With rev-vdW-DF2, we obtain for the reaction Si2H6* → 2 SiH3* on Si-terminated NiSi2(111) precovered with 7.8 CO per nm² (1.15 nm² cell) (remark: this method missed its lab check on clean surfaces' barriers; the surface itself rearranges; the layer rearranges into a lower form than its reference; the layer has a lower arrangement that the search missed; counts from the reactant's rearranged layer; the top may be too high, as its layer is in a higher form than the reactant's; the layer is metastable) a barrier height from the adsorbed reactant to the transition state of 1.35 eV.